First-principles data

| Crystal | Space group | System | Method | Computed VBM–CBM gap [eV] | lab value |
|---|---|---|---|---|---|
| tetragonal TlInSe2 | - | - | HSEsol | 0.95 | band gap 1.1 eV |
| Ba3 O7 Sr4 | Immm, orthorhombic | - | DD-r2SCANH with spin-orbit coupling | 4.95 | - |
| Ag1 Li3 S2 | P4_2/mcm, tetragonal | - | DFT-HSE06 | 3.15 | - |
| Mg3 Se2 Te1 | R3m, rhombohedral | - | HSEsol | 2.48 | - |
| MgB4O7 | Pmn21 | - | DD-r2SCANH | 9.28 | - |
| Cs4Ra2SnAs4 | Cc | - | r2SCAN+rVV10 | 0.64 | - |
| As4 Pa2 Zn1 | I-42d, tetragonal | - | DFT-HSE06 | 0.39 | - |
| PbFCl-type SrIF | - | - | G0W0 with spin-orbit coupling | 6.47 | - |
| Br1 Cl2 La2 | C2/m, monoclinic | - | DD-r2SCANH with spin-orbit coupling | 0.91 | - |
| Hf1 S1 Te1 | P3m1, trigonal | - | DFT-HSE06 | 0.33 | - |
| La1 O4 Ta1 | Cmc2_1, orthorhombic | - | DD-r2SCANH with spin-orbit coupling | 5.75 | - |
| Au1 La1 S2 | P2_1/c, monoclinic | - | DFT-HSE06 | 2.49 | - |
| Ca1 N2 Sr1 Zn1 | I4mm, tetragonal | - | r2SCANh | 1.75 | - |
| F6 K1 Ta1 | F-43m, cubic | - | DFT-HSE06 | 8.65 | - |
| O6 Pb2 Tc1 Ti1 | C2/m, monoclinic | - | DFT-HSE06 | 1.74 | - |
| KBeSb | P63/mmc | - | DFT-HSE06 | 1.40 | - |
| CsTiVF6 | F-43m | - | DFT-r2SCAN | 0.93 | - |
| IrIBr2 | C2/m | - | DFT-HSE06 | 2.30 | - |
| B1 H4 Na1 O4 | I4_1/a, tetragonal | - | DFT-HSE06 | 7.34 | - |
| Ba1 In1 O6 Sr1 Ta1 | I-4, tetragonal | start: r²SCAN | GW (G0W0 from r2SCAN) | 6.37 | - |
| Cr1 Mn1 Rb1 Se2 | I-4m2, tetragonal | - | DFT-HSE06 | 1.09 | - |
| Al1 Li1 Ni2 O6 | C2/m, monoclinic | - | DFT-HSE06 | 2.71 | - |
| Hf1 N2 Zn1 | P3m1, trigonal | - | DD-r2SCANH with spin-orbit coupling | 3.50 | - |
| As1 Rh1 S1 | Pca2_1, orthorhombic | start: r²SCAN | GW (G0W0 from r2SCAN) | 1.92 | As1 Rh1 S1 (phase not stated): band gap 1.2 eV |
| CsLa2CuSe6 | C2/c | - | DFT-HSE06 | 1.47 | - |
| RbBF4 | I41/amd | - | r2SCAN0 | 11.56 | - |
| LiBePO4 | Pna21 | - | GW (G0W0 from r2SCAN) | 10.20 | - |
| As2 Cu1 Sn2 | R-3m, rhombohedral | - | DFT-r2SCAN | 0.00 | - |
| H8 La2 Sr1 | Immm, orthorhombic | - | DFT-HSE06 | 2.12 | - |
| RbInS2 | I4/mcm | - | DFT-HSE06 | 3.28 | - |
| Li1 Ni3 O4 | Pm-3m, cubic | - | DFT-r2SCAN | 0.00 | - |
| Ag2 Au1 S2 Tl1 | P-31m, trigonal | - | DFT-HSE06 | 1.96 | - |